r2SCAN run on ScInS₂ (P6₃/mmc), -4.5% (0001) biaxial strain finished: strain-induced change in total energy = 34.92 meV/atom, avg. in-plane stress (+ = tension) = -5.939 GPa
PBEsol run on chalcopyrite ZnSiP₂ (I4̄2d), uniaxial strain ε = -3% along [110] finished: strain-induced change in total energy = 7.841 meV/atom, σ_uniaxial (tensile > 0) = -4.528 GPa
CHGNet 0.3.0 (machine-learned potential) run on ordered In₀.₇₅Al₀.₂₅P₀.₇₅As₀.₂₅ (Amm2), -2.4% (010) biaxial strain finished: strain-induced change in total energy = 3.467 meV/atom, avg. in-plane stress (+ = tension) = -0.993 GPa
PBEsol run on ordered Sr₀.₇₅Ca₀.₂₅O (Pm3̄m), uniaxial strain ε = +0.5% along [001] finished: strain-induced change in total energy = 0.164 meV/atom, σ_uniaxial (tensile > 0) = 0.838 GPa